According to DFT (LDA), In<sub>2</sub>CuMnS<sub>4</sub> (space group I-42m) has a N(E) within ~0.4 eV of E<sub>F</sub> of 0.364 states/eV per atom, a spin polarization ratio near the Fermi energy of -46.64 % and a maximum local spin moment of 4.388 μB.